Simulation summary

Cu6AlGe (P4/mmm) was studied in r²SCAN+rVV10, where its DOS within ~0.2 eV of E_F equals 0.279 states/eV per atom.

Within PBEsol, VCu₃ intermetallic (P4/mmm) is found to have a DOS within ~0.2 eV of E_F of 0.732 states/eV per atom and an average band velocity magnitude at E_F of 3.671 10⁵ m/s.